According to DD-PBE0 on HSE06 geometries, nitrogen-site oxygen in h-BN (at the measured lattice, charge 0, spin 1/2, about Cs symmetry, nucleus: B with 2 N at 1.47 Å and 1 O at 1.61 Å, with the most spin) has an a_iso(¹¹B) of 344 MHz, a ¹¹B anisotropic hyperfine constant b (A∥ = a + 2b) of 36.2 MHz, a ¹¹B quadrupolar coupling constant CQ of 2.72 MHz and an integrated spin magnetization in the atom's Voronoi volume of 0.614 electrons.